When Hf6PtZn5 [Immm] is calculated with r²SCAN, the mean interband ε2 from 800 to 2500 nm is 37.

When BaZnSi [P6_3/mmc] is calculated with r²SCAN, the mean interband ε2 from 800 to 2500 nm is 12.

When TaZnGa2 [P4/mmm] is calculated with r²SCAN, the mean interband ε2 from 800 to 2500 nm is 28.

We ran r²SCAN on Y3Rh8Bi [R3m] and found that its mean interband ε2 from 800 to 2500 nm is 67.